{"formula": "reaction CH* → C* + H* on Mo/Si-terminated tetragonal MoSi2(110)", "xc": "r2SCAN+rVV10//rev-vdW-DF2", "remark": "not checked against measurements", "reaction energy (each species adsorbed separately) [eV]": 0.98}
{"formula": "Si(111) with a full layer of H, one on each top Si atom", "case": "etch step (*Si)3SiH + F2(g) → (*Si)3SiF + HF(g) (F2 replacing H), surface unit cell of 1.15 nm²", "xc": "ωB97M-V//r2SCAN+rVV10", "remark": "not checked against measurements", "reaction energy (from the separated reactants to the separated products) [eV]": -6.72, "reaction energy (from the separated reactants to the adsorbed products, before desorption) [eV]": -6.83, "desorption energy of the gaseous product [eV]": 0.11}
{"formula": "dissociation of adsorbed CHCHCHCHCC into adsorbed CCHCHCHCC and H on Mo(111)", "xc": "r2SCAN+rVV10//rev-vdW-DF2", "remark": "not checked against measurements", "reaction energy (each species adsorbed separately) [eV]": -0.65}
{"formula": "the reaction Me-amd* + N2H4* → HMe-amd* + NH2NH* on Ni(111)", "case": "HMe-amd: N,N'-dimethylacetamidine, Me-amd: N,N'-dimethylacetamidinate", "xc": "optB88-vdW//rev-vdW-DF2", "remark": "not checked against measurements", "reaction energy (each species adsorbed separately) [eV]": -0.18}
{"formula": "the reaction Rh(cod)(Cp)* + O* → Rh(cyclo[CH2CH2CHCHCH2CHCHCH])(Cp)* + OH* on Rh(111)", "case": "cod: 1,5-cyclooctadiene", "xc": "r2SCAN+rVV10//rev-vdW-DF2", "remark": "this method puts whole depositions too far uphill; a bond is so stretched that an adsorbate may be little more than its pieces; the slab's lower magnetic state isn't used", "reaction energy (each species adsorbed separately) [eV]": -1.53}
{"formula": "reaction Rh(Cp)* + H* → Rh* + CpH* on Al/Rh-terminated RhAl(110)", "xc": "rev-vdW-DF2", "remark": "this method puts whole depositions too far uphill", "reaction energy (each species adsorbed separately) [eV]": 0.78}
{"formula": "dissociation step *CNC(CH2)NC → *CH2CNC + *CN on the (0001) facet of Ru", "xc": "RPBE//rev-vdW-DF2", "remark": "not checked against measurements", "reaction energy (each species adsorbed separately) [eV]": 0.07}
{"formula": "AlFI2* → AlFI* + I* on the Al-terminated Al3Ta(110) surface", "xc": "optB88-vdW//rev-vdW-DF2", "remark": "this method puts whole depositions too far uphill", "reaction energy (each species adsorbed separately) [eV]": 0.47}
{"formula": "CH2N* → HCN* + H* step on the Si-terminated PtSi(011) slab (axes b < a < c)", "xc": "RPBE//rev-vdW-DF2", "remark": "not checked against measurements", "reaction energy (each species adsorbed separately) [eV]": 0.12}
{"formula": "reaction Ti(NH3)(Cp)* → Ti(NH3)* + (Cp)* on N/Ti-terminated TiN(100)", "xc": "r2SCAN+rVV10//rev-vdW-DF2", "remark": "this method puts whole depositions too far uphill", "reaction energy (each species adsorbed separately) [eV]": 1.84}
{"formula": "Mo(OH)Cl4* → MoOCl4* + H* on the Si-terminated Mo3Si(110) surface", "xc": "optB88-vdW//rev-vdW-DF2", "remark": "this method puts whole depositions too far uphill", "reaction energy (each species adsorbed separately) [eV]": 0.00}
{"formula": "hydroxylated monoclinic HfO2(001) with 7.6×10¹⁴ cm⁻² bridging OH groups", "case": "reaction O-H* + (O)2Hf(NEtMe)2* → (O)3Hf(NEtMe)* + HNEtMe (later ligand exchange; following O-H* + Hf(NEtMe)4 → O-Hf(NEtMe)3* + HNEtMe and then O-H* + O-Hf(NEtMe)3* → (O)2Hf(NEtMe)2* + HNEtMe; the grafted Hf is bonded to three O of the surface), surface cell area 1.06 nm²", "xc": "ωB97M-V//r2SCAN+rVV10", "remark": "not checked against measurements", "reaction energy (to the separated products, at the best site found) [eV]": 0.87}
{"formula": "reaction TaCpN(CO)* → TaCpN* + CO* on N-terminated ε-TaN(10-11)", "xc": "r2SCAN+rVV10//rev-vdW-DF2", "remark": "this method puts whole depositions too far uphill", "reaction energy (each species adsorbed separately) [eV]": 0.11}
{"formula": "clean Cu(111) surface", "case": "reaction C3H7Cl2Si* → C3H7* + Cl2Si* at a full inhibitor layer of trichloro(propyl)silane (bound by Si(nPr)Cl3 → SiC3H7Cl2* + Cl*; 2.0 per nm²), 1.48 nm² surface unit cell", "xc": "optB88-vdW//r2SCAN+rVV10", "remark": "r2SCAN+rVV10 missed its lab check on layers' densities and losses; the products may lie far above their lowest places", "reaction energy (to the adsorbed products) [eV]": 1.52}
{"formula": "the reaction CHCC(C)CHCHC* → CCHCHC(C)CC* + H* on Ir(211)", "xc": "rev-vdW-DF2", "remark": "not checked against measurements", "reaction energy (each species adsorbed separately) [eV]": 0.03}
{"formula": "the reaction Mo(NH2)F4* → Mo(NH)F4* + H* on Mo/N-terminated β-Mo2N(001)", "xc": "rev-vdW-DF2", "remark": "this method puts whole depositions too far uphill", "reaction energy (each species adsorbed separately) [eV]": -0.05}